Formula & Symmetry & Case & Functional & Remark & Calculated energy band gap [eV] & experiment \\
\hline
CoF2 & P42/mnm & - & hybrid DFT (HSE06) & - & 4.92 & - \\
VB & Pnma & - & DFT-LDA & - & 0.00 & VB (Cmcm): band gap = 0 eV (metallic, no gap) \\
Rb2InGaAs2H2 & P3m1, no. 156 & (1+1) SL & hybrid DFT (HSE06) & - & 1.04 & - \\
Am2O2BrCl & P2_1/m, no. 11 & (2+2) SL & PBEsol+U+SOC & - & 2.21 & - \\
ordered Cr2As0.5P0.5 & P4/nmm, no. 129 & (2+2) SL & hybrid DFT (HSE06) & not the ground state & 0.00 & - \\
Ni3Pd3Cd2 & P-6m2, no. 187 & (1+1) SL & hybrid DFT (HSE06) & - & 0.00 & - \\
LaCuHgAu & Amm2, no. 38 & (1+1) SL & HISS & - & 0.00 & - \\
HfGeN2O & I4mm & - & hybrid DFT (HSE06) & - & 1.16 & - \\
CoNiAlSi2 & P2/m, no. 10 & (1+1) SL & HSEsol & - & 0.00 & - \\
AuIn & Pnma, no. 62 & - & DFT (PBEsol) & - & 0.00 & AuIn (phase not stated): band gap = 0 eV (a metal, no gap) \\
Nb2Co4AlGa & P4/mmm, no. 123 & (1+1) SL & SCAN & - & 0.00 & - \\
Ti2W2Co2CuAg & Pm, no. 6 & (2+2) SL & DFT (PBEsol) & - & 0.00 & - \\
molybdenum monoarsenide & I4_1md, no. 109 & - & HSE12 & - & 0.00 & - \\
Ca2Al4SnGe & Cmmm & - & r2SCAN+D3(BJ) & - & 0.00 & - \\
ordered KBr0.5Cl0.5 & P4/mmm, no. 123 & (3+3) SL & SCAN+rVV10 & - & 5.15 & - \\
ordered Mo0.5W0.5Ge2 & Cmmm, no. 65 & (1+1) SL & DFT (PBEsol) & - & 0.00 & - \\
CuPN2 & I-42d, no. 122 & - & hybrid DFT (HSE06) & - & 3.36 & - \\
PbZnSeTe & - & sheet, two layers, turned 180°, Se over Zn & rVV10 & - & 0.77 & - \\
TaSnS3Se & Pmc2_1, no. 26 & - & hybrid DFT (HSE06) & - & 0.00 & - \\
Cs2MnCdBr6 & P-6m2, no. 187 & (2+2) SL & DD-r2SCANH & not the ground state & 5.37 & - \\
ZrSeHI & - & isolated sheet, bilayer, 180° twist, Se on top of H & HSEsol & - & 0.92 & - \\
LaAuAlGa2 & Imm2, no. 44 & - & DFT (PBEsol) & - & 0.00 & - \\
calcium dioxide & I4/mmm, no. 139 & - & B1WC & - & 4.70 & - \\
TiCu2 & P6/mmm & - & hybrid DFT (HSE06) & - & 0.00 & - \\